Simulation summary

Within rVV10, P-Ti₃AlC is found to have a calculated band gap of 0.00 eV.

Within PBE+rVV10L, fcc Sn is found to have a calculated band gap of 0.00 eV. Experimentally, Sn (α) has a band gap of 0.0 eV (0 K, direct).

Within rev-vdW-DF2, GeSb4Se4 in P-3m1 (on the lattice of GeSb4Te4) is found to have a calculated band gap of 0.00 eV.

IrRh2Co3 in Cm (+2.25% shear strain between [010] and [001]) was studied in DFT (LDA), where its calculated band gap equals 0.00 eV.

Within DFT-PBEsol, LuLa₄Sc₃Si₄ in C2/m (+0.5% uniaxial strain along [001]) is found to have a calculated band gap of 0.00 eV.

Within DFT (LDA), NbMo₃Te₈ in P6̄m2 is found to have a calculated band gap of 0.00 eV.

Within DFT-PBE, Al₃NSb₂ in P3m1 (-2.4% biaxial strain in the (0001) plane) is found to have a calculated band gap of 0.00 eV.

Within DFT (LDA), NiO₂ in P6₃/mmc is found to have a calculated band gap of 0.87 eV.

LuPdIn in P6̄2m was studied in r2SCAN+SOC, where its calculated band gap equals 0.00 eV.

diamond (C) (-0.75% biaxial strain in the (111) plane) was studied in GW (G0W0@PBE), where its calculated band gap equals 5.41 eV. In experiments on unstrained C (diamond, Fd-3m), the band gap is 5.5 eV (bulk).

Within DFT-PBE, La2AlLuO6 in Pm (-0.8% biaxial strain in the (001) plane) is found to have a calculated band gap of 3.38 eV.

Within rev-vdW-DF2, PbGeCTe in R3m is found to have a calculated band gap of 0.00 eV.